crystal, system, functional, remark, "infrared intensity (per cell, summed over both in-plane directions) [km/mol]"
"Si(100)-(2×1), with one H on each dimer atom", "band of the Si-Si stretch of Si bonded to C, two Cl and Si (mixed with the symmetric Si-Cl stretch of Cl bonded to Si; motion of the slab's own bonds; one mode per cell) at the reacting site after the step Si-H* + Si(nPr)Cl3 → Si-Si(nPr)Cl2* + HCl, 1.2 nm² cell", DFT (PBEsol), "not checked against measurements; the product may have lower forms; rough, from few k-points", 25